First-principles data

| crystal | system | functional | remark | result |
|---|---|---|---|---|
| gaseous Y(NH2)3 | name: triamidoyttrium | ωB97X-D3(BJ) | - | zero-point vibrational energy 1.965 eV |
| WSi2 (tungsten disilicide) | (2 2 -1) free surface, C11b structure, unreconstructed, vicinal to (110), second lowest-energy edge termination in PBEsol at midway chemical potentials, whose least coordinated atom is Si with 5 neighbours, stoichiometric | RPBE on rescaled PBEsol geometries | not checked against measurements | electron work function 4.29 eV |